Simulation summary

clean (110) facet of W, reaction nPrCOOH → C4H7O2* + H* (by C-H scission; nPrCOOH = butanoic acid), in-plane cell area 1.13 nm² by rev-vdW-DF2//r2SCAN+rVV10 (remark: r2SCAN+rVV10 missed its lab check on barriers) => transition-state energy (relative to the separated reactants) -1.34 eV
a-Si₃N₄ with an areal density of 4.3 per nm² for NH₂ and 4.3 per nm² for NH, reaction N-H* + Hf(NMe2)4 → N-Hf(NMe2)3* + HNMe2 (Hf(NMe2)4 = tetrakis(dimethylamido)hafnium) at a full inhibitor layer of HCOOH (bound by HCOOH + NH2* → CHO2* + NH3; 4.3 per nm²), in-plane cell area 1.16 nm² by HSE06-D3(BJ)//r2SCAN+rVV10 (remark: not checked against measurements; an unconfirmed saddle; its edge-sharing tetrahedra may be unusually reactive; one patch of a glass that a learned potential made; the slab has a lower form) => transition-state energy (relative to the separated reactants) -0.33 eV, activation barrier (from the adsorbed state) 0.68 eV, shift of the transition-state energy by the inhibitor (inhibited less uninhibited surface, each at its best site) 0.60 eV